DFT results

regular Si-Si bond with added N near the SiO₂/Si(001) interface (model 3), 1.6 Å into the Si from interface 1 / HSE06 (remark: one site in one model; the defect moves or rebonds away from this site; its rebonding leaves an atom further out short of a bond; this method missed its lab check) / transition level above valence band of Si (+1/-1): 1.00 eV
N vacancy with added O near the Si₃N₄/Si(001) interface, 0.3 Å into the amorphous Si3N4 from interface 1 / TASK (remark: one site in one model; one charge is only metastable; the defect moves or rebonds away from this site; includes a wider rearrangement of the stack; its depth differs with its charge; the same calculation in HSE06 missed its lab check) / transition level above valence band of Si (+1/0): 1.46 eV